Computed values

When Bi2Li4RbCs (Pmm2, no. 25) is calculated with r²SCAN, the calculated band-gap energy is 0.68 eV.

When Mg3Ca3N4 (C2, no. 5) is calculated with r²SCAN+D4, the calculated band-gap energy is 1.22 eV.